* BaAuNpTe3 (space group Cmcm, no. 63): r2SCAN+rVV10 ΔHf -1.32 eV per atom
* SrLa3Al8 (space group P3m1): DFT (r2SCAN) ΔHf -0.45 eV per atom
* Sr2PtAgSn2 (space group Pmc2_1, no. 26): DFT (r2SCAN) ΔHf -0.72 eV per atom
* CaPt3Al5 (space group Cmcm, no. 63): DFT (r2SCAN) ΔHf -0.95 eV per atom
* Sr3Mg2Bi4 (space group C2/m): r2SCAN+rVV10 ΔHf -0.85 eV per atom
* CsLu(BH4)4 (space group I4_1/a, no. 88): DFT (r2SCAN) ΔHf -0.36 eV per atom
* CaLaMnTiO6 (space group Pc, no. 7): r2SCAN+U ΔHf -3.21 eV per atom
* MgHfPd2Bi2 (space group I-42d, no. 122): DFT (r2SCAN) ΔHf -0.56 eV per atom
* Zr10IrSb5 (space group I422, no. 97): DFT (r2SCAN) ΔHf -0.80 eV per atom
* CaPdIn6 (space group P4/mmm): DFT (r2SCAN) ΔHf -0.37 eV per atom
* Ti3SeBr7 (space group P3, no. 143): r2SCAN+U+rVV10 ΔHf -1.39 eV per atom
* HoMoO4Br (space group P-1, no. 2): DFT (r2SCAN) ΔHf -2.66 eV per atom